First-principles data

1. Ba1 O6 Sb2 (P-31m), temperature: 300: Boltzmann equation in PET-MAD, on a structure that the potential relaxed and DFT didn't wave-like tunneling fraction of κL at room temperature from the Boltzmann transport equation with a machine learning potential 2.73 %, relative contribution of four-phonon processes to the scattering of heat-carrying modes at room temperature, from the Boltzmann transport equation with a machine-learned potential 5.8 %, phonon mean free path at which the normalized cumulative κL reaches 0.5 (BTE with an MLFF, T = 300 K) 22.8 nm, MLIP lattice thermal conductivity in the a direction at room temperature from the phonon BTE 9.71 W/m·K, lattice thermal conductivity κb at room temperature from BTE calculations with an ML potential 9.71 W/m·K, lattice contribution to the c-axis thermal conductivity at room temperature from Boltzmann transport theory with a machine learning potential (MLP) 4.02 W/m·K
2. Ba3 C6 Ni1 (P6_3/m), temperature: 300: Boltzmann equation in PET-MAD, on a structure that the potential relaxed and DFT didn't wave-like tunneling fraction of κL at room temperature from the Boltzmann transport equation with a machine learning potential 8.64 %, relative contribution of four-phonon processes to the scattering of heat-carrying modes at room temperature, from the Boltzmann transport equation with a machine-learned potential 24.5 %, phonon mean free path at which the normalized cumulative κL reaches 0.5 (BTE with an MLFF, T = 300 K) 34.8 nm, MLIP lattice thermal conductivity in the a direction at room temperature from the phonon BTE 1.53 W/m·K, lattice thermal conductivity κb at room temperature from BTE calculations with an ML potential 1.53 W/m·K, lattice contribution to the c-axis thermal conductivity at room temperature from Boltzmann transport theory with a machine learning potential (MLP) 3.01 W/m·K
3. K1 O2 V1 (R-3m), temperature: 300: Boltzmann equation in PET-OMat, on a structure that the potential relaxed and DFT didn't wave-like tunneling fraction of κL at room temperature from the Boltzmann transport equation with a machine learning potential 6.17 %, relative contribution of four-phonon processes to the scattering of heat-carrying modes at room temperature, from the Boltzmann transport equation with a machine-learned potential 7.1 %, phonon mean free path at which the normalized cumulative κL reaches 0.5 (BTE with an MLFF, T = 300 K) 5.6 nm, MLIP lattice thermal conductivity in the a direction at room temperature from the phonon BTE 5.93 W/m·K, lattice thermal conductivity κb at room temperature from BTE calculations with an ML potential 5.93 W/m·K, lattice contribution to the c-axis thermal conductivity at room temperature from Boltzmann transport theory with a machine learning potential (MLP) 4.69 W/m·K
4. Ca2 In3 Lu3 Se8 (R-3m), temperature: 300: Boltzmann equation in PET-MAD, on a structure that the potential relaxed and DFT didn't wave-like tunneling fraction of κL at room temperature from the Boltzmann transport equation with a machine learning potential 17.05 %, relative contribution of four-phonon processes to the scattering of heat-carrying modes at room temperature, from the Boltzmann transport equation with a machine-learned potential 16.3 %, phonon mean free path at which the normalized cumulative κL reaches 0.5 (BTE with an MLFF, T = 300 K) 17.5 nm, MLIP lattice thermal conductivity in the a direction at room temperature from the phonon BTE 1.37 W/m·K, lattice thermal conductivity κb at room temperature from BTE calculations with an ML potential 1.37 W/m·K, lattice contribution to the c-axis thermal conductivity at room temperature from Boltzmann transport theory with a machine learning potential (MLP) 1.26 W/m·K
5. Cu1 O4 Pd3 (Pnnm), temperature: 300: Boltzmann equation in PET-MAD, on a structure that the potential relaxed and DFT didn't wave-like tunneling fraction of κL at room temperature from the Boltzmann transport equation with a machine learning potential 0.87 %, relative contribution of four-phonon processes to the scattering of heat-carrying modes at room temperature, from the Boltzmann transport equation with a machine-learned potential 7.2 %, phonon mean free path at which the normalized cumulative κL reaches 0.5 (BTE with an MLFF, T = 300 K) 109.1 nm, MLIP lattice thermal conductivity in the a direction at room temperature from the phonon BTE 32.58 W/m·K, lattice thermal conductivity κb at room temperature from BTE calculations with an ML potential 34.43 W/m·K, lattice contribution to the c-axis thermal conductivity at room temperature from Boltzmann transport theory with a machine learning potential (MLP) 38.92 W/m·K
6. CaSnO3 (Pnma), temperature: 300: Boltzmann equation in PET-MAD, on a structure that the potential relaxed and DFT didn't wave-like tunneling fraction of κL at room temperature from the Boltzmann transport equation with a machine learning potential 7.25 %, relative contribution of four-phonon processes to the scattering of heat-carrying modes at room temperature, from the Boltzmann transport equation with a machine-learned potential 10.2 %, phonon mean free path at which the normalized cumulative κL reaches 0.5 (BTE with an MLFF, T = 300 K) 25.6 nm, MLIP lattice thermal conductivity in the a direction at room temperature from the phonon BTE 5.98 W/m·K, lattice thermal conductivity κb at room temperature from BTE calculations with an ML potential 7.10 W/m·K, lattice contribution to the c-axis thermal conductivity at room temperature from Boltzmann transport theory with a machine learning potential (MLP) 7.61 W/m·K [experimental value: thermal conductivity 0.0333 W/(cm K) (338.6 K, specimen density 5.08 g/cm3, 0.57% water absorption), thermal conductivity 0.0327 W/(cm K) (ceramic, 318.7 K, sample density 5.08 g/cm3, water absorption 0.57%, longitudinal heat flow)]
7. Cu1 O2 Zn1 (I4/mcm), temperature: 300: Boltzmann equation in PET-OMat, on a structure that the potential relaxed and DFT didn't wave-like tunneling fraction of κL at room temperature from the Boltzmann transport equation with a machine learning potential 2.97 %, relative contribution of four-phonon processes to the scattering of heat-carrying modes at room temperature, from the Boltzmann transport equation with a machine-learned potential 9.5 %, phonon mean free path at which the normalized cumulative κL reaches 0.5 (BTE with an MLFF, T = 300 K) 27.2 nm, MLIP lattice thermal conductivity in the a direction at room temperature from the phonon BTE 11.44 W/m·K, lattice thermal conductivity κb at room temperature from BTE calculations with an ML potential 11.44 W/m·K, lattice contribution to the c-axis thermal conductivity at room temperature from Boltzmann transport theory with a machine learning potential (MLP) 12.07 W/m·K
8. As1 Cd1 P1 (P4_12_12), temperature: 300: Boltzmann equation in PET-MAD, on a structure that the potential relaxed and DFT didn't wave-like tunneling fraction of κL at room temperature from the Boltzmann transport equation with a machine learning potential 2.00 %, relative contribution of four-phonon processes to the scattering of heat-carrying modes at room temperature, from the Boltzmann transport equation with a machine-learned potential 10.3 %, phonon mean free path at which the normalized cumulative κL reaches 0.5 (BTE with an MLFF, T = 300 K) 132.9 nm, MLIP lattice thermal conductivity in the a direction at room temperature from the phonon BTE 4.69 W/m·K, lattice thermal conductivity κb at room temperature from BTE calculations with an ML potential 4.69 W/m·K, lattice contribution to the c-axis thermal conductivity at room temperature from Boltzmann transport theory with a machine learning potential (MLP) 3.92 W/m·K